| Compound | Space group | System | Theory | Remark | Surface energy per unit area [J m-2] |
|---|---|---|---|---|---|
| TlGeSbBr6 (11-20) surface | P312 | 3.6 Å film | r2SCAN | - | 0.13 |
| Sc5Ru4Rh (110) surface | P4/mmm | 6.7 Å film | r2SCAN | - | 2.08 |
| NbPd3Zn2 | P4/mmm | (110) surface, 4.0 Å film | optPBE-vdW | doubtful: it includes the strain energy of another functional's geometry | 1.65 |
| NiCu3 (110) surface | P4/mmm | 8.8 Å film | PET-OMat-S (machine-learned potential) | - | 1.82 |
| TaFeSi (100) surface | Pnma | 12.2 Å film | PBEsol | - | 3.40 |
| ZrNbGa (100) surface | I4/mmm | 5.7 Å film | PBEsol | - | 2.37 |
| CaZnAl (100) surface | Imm2 | 9.0 Å film | PBEsol | - | 1.12 |
| CuCoS2 (11-20) surface | R-3m | 5.0 Å film | PBEsol | - | 0.83 |
| AgCu9 (010) surface | C2/m | 5.4 Å film | r2SCAN | - | 1.62 |
| NiAg2Cu4 | R3m | (11-20) surface, 5.3 Å film | EAM (force field) | - | 1.38 |
| Zr3O2 (10-11) surface | R-3c | 13.8 Å film | LDA | doubtful: it includes the strain energy of another functional's geometry | 1.99 |
| BaNiAuP (100) surface | P4/nmm | 7.7 Å film | HISS | doubtful: it includes the strain energy of another functional's geometry | 0.75 |
| NbIr3 | Pm-3m | (311) surface, 7.0 Å film | r²SCAN+SOC | doubtful: it includes the strain energy of another functional's geometry | 3.41 |
| Sc2TiRu3Si3 | Amm2 | (010) surface, 17.4 Å film | r²SCAN+rVV10 | - | 2.55 |
| Pt2SnBi (11-20) surface | P-6m2 | 10.6 Å film | r2SCAN | - | 0.83 |
| V3Cr | P4/mmm | (110) surface, 4.1 Å film | PET-OMat-S (machine-learned potential) | - | 2.60 |